{"compound": "Ag₂NiFe", "space_group": "P4mm, #99", "system": "in the FeNiCu₂ lattice", "method": "GGA-PBEsol", "mean NN distance [Å]": 2.389, "average distance from the Ag site to its 12 nearest neighbors [Å]": 2.571}
{"compound": "InNb₃", "space_group": "Pm-3n, #223", "system": "+2% (001) biaxial strain, out-of-plane dimension fixed", "method": "r²SCAN", "mean NN distance [Å]": 2.740, "shortest center-to-vertex distance in the In coordination polyhedron [Å]": 2.990, "largest In–ligand distance in the first coordination shell [Å]": 3.016}
{"compound": "Cu2ZnGeTe4", "space_group": "I-42m", "system": "+1.12% shear strain between [001] and [100]", "method": "r²SCAN", "mean NN distance [Å]": 2.577, "shortest center-to-vertex distance in the Cu coordination polyhedron [Å]": 2.551, "largest Cu–ligand distance in the first coordination shell [Å]": 2.557}
{"compound": "MnRh2Pt6", "space_group": "C2/m", "system": "on the lattice of MnRh2Ni6", "method": "GGA-PBEsol", "mean NN distance [Å]": 2.469, "average distance from the Pt site to its 12 nearest neighbors [Å]": 2.528}
{"compound": "Zr2PtIr3Si4", "space_group": "P-4m2", "system": "on the lattice of Zr2PtNi3Si4", "method": "r²SCAN", "mean NN distance [Å]": 2.384, "mean first-shell distance ⟨R⟩ for the Ir site [Å]": 2.281}
{"compound": "Ga₃InSbAs₃", "space_group": "P1, #1", "system": "in the InAl₃SbAs₃ lattice", "method": "r²SCAN", "mean NN distance [Å]": 2.504, "average distance from the Ga site to its 4 nearest neighbors [Å]": 2.530}
{"compound": "cristobalite-type GeO₂", "space_group": "P4₁2₁2, #92", "system": "sheared by +3.6% between the [100] and [001] axes", "method": "HSE", "mean NN distance [Å]": 1.735, "shortest center-to-vertex distance in the Ge coordination polyhedron [Å]": 1.731, "largest Ge–ligand distance in the first coordination shell [Å]": 1.742}
{"compound": "GaCu₃", "space_group": "Fm-3m, #225", "system": "in the Co₃Ga lattice", "method": "r²SCAN", "mean NN distance [Å]": 2.457, "average distance from the Cu site to its 8 nearest neighbors [Å]": 2.457}
{"compound": "MnScCsI₆", "space_group": "P312, #149", "system": "+3% (0001) biaxial strain, out-of-plane dimension fixed", "method": "GGA-PBEsol", "mean NN distance [Å]": 2.997, "shortest center-to-vertex distance in the Mn coordination polyhedron [Å]": 2.881, "largest Mn–ligand distance in the first coordination shell [Å]": 2.881}
{"compound": "Li₈Ge", "space_group": "I4/mmm, #139", "method": "GGA-PBEsol", "remark": "doubtful", "mean NN distance [Å]": 2.637}
{"compound": "HfTe₅", "space_group": "Cmcm, #63", "system": "in the CrTe₅ lattice", "method": "r²SCAN+rVV10", "mean NN distance [Å]": 2.862, "average distance from the Hf site to its 8 nearest neighbors [Å]": 2.931}
{"compound": "RhCaO₆Br", "space_group": "P312, #149", "system": "(0001)-plane biaxial strain: -1.2%", "method": "HSE", "remark": "doubtful: two programs disagree under PBEsol", "mean NN distance [Å]": 1.879}
{"compound": "PtRu₃Nb₄Si₈", "space_group": "I-42m, #121", "system": "in the Nb₄Ni₃PtSi₈ lattice", "method": "r²SCAN", "mean NN distance [Å]": 2.509, "average distance from the Ru site to its 8 nearest neighbors [Å]": 2.479}
{"compound": "LuBaTe₂H", "space_group": "P4/mmm, #123", "system": "in the BaLuTe₂F lattice", "method": "HSE", "mean NN distance [Å]": 2.795, "average distance from the H site to its 2 nearest neighbors [Å]": 2.176}
{"compound": "Ga₃InP₂Sb₂", "space_group": "Cmm2, #35", "system": "in the InAl₃P₂Sb₂ lattice", "method": "r²SCAN", "mean NN distance [Å]": 2.504, "average distance from the Ga site to its 4 nearest neighbors [Å]": 2.536}
{"compound": "C11b NbSi₂", "system": "sheared by +4.5% between the [100] and [001] axes", "method": "r²SCAN", "mean NN distance [Å]": 2.633, "shortest center-to-vertex distance in the Nb coordination polyhedron [Å]": 2.667, "largest Nb–ligand distance in the first coordination shell [Å]": 2.722}
{"compound": "Ni₂Fe₃", "space_group": "P4/mmm, #123", "system": "+1.6% axial strain along [100] at fixed cross-section", "method": "r²SCAN", "mean NN distance [Å]": 2.506, "shortest center-to-vertex distance in the Fe coordination polyhedron [Å]": 2.506, "largest Fe–ligand distance in the first coordination shell [Å]": 2.638}
{"compound": "PtIrGe₂Si₂", "space_group": "R-3m, #166", "system": "in the IrNiGe₂Si₂ lattice", "method": "r²SCAN", "mean NN distance [Å]": 2.451, "average distance from the Pt site to its 8 nearest neighbors [Å]": 2.463}
{"compound": "Cs₂Se₅", "space_group": "C2/m, #12", "system": "in the Cs₂Te₅ lattice", "method": "r²SCAN", "mean NN distance [Å]": 2.818, "mean first-shell distance ⟨R⟩ for the Se site [Å]": 2.923}
{"compound": "PtNi₃Y₄", "space_group": "P4/mmm, #123", "system": "in the Y₄Rh₃Pt lattice", "method": "GGA-PBEsol", "mean NN distance [Å]": 2.938, "average distance from the Ni site to its 8 nearest neighbors [Å]": 2.940}
{"compound": "CoNaCs₂C₆N₆", "space_group": "Fm-3m, #225", "system": "+3.6% (001) biaxial strain, out-of-plane dimension fixed", "method": "HSE", "mean NN distance [Å]": 1.636, "shortest center-to-vertex distance in the Cs coordination polyhedron [Å]": 3.951, "largest Cs–ligand distance in the first coordination shell [Å]": 4.105}
{"compound": "Nb₂SSeTe₂", "space_group": "P3m1, #156", "system": "+1% (0001) biaxial strain, out-of-plane dimension fixed", "method": "r²SCAN+rVV10", "mean NN distance [Å]": 2.634, "shortest center-to-vertex distance in the Se coordination polyhedron [Å]": 2.595, "largest Se–ligand distance in the first coordination shell [Å]": 2.596}
{"compound": "Pd₅MoTe", "space_group": "P4/mmm, #123", "system": "in the CrPd₅Te lattice", "method": "r²SCAN", "mean NN distance [Å]": 2.727, "average distance from the Mo site to its 12 nearest neighbors [Å]": 2.754}
{"compound": "Pd₄Os₃", "space_group": "C2/m, #12", "system": "in the Fe₃Pd₄ lattice", "method": "r²SCAN", "mean NN distance [Å]": 2.610, "average distance from the Os site to its 12 nearest neighbors [Å]": 2.691}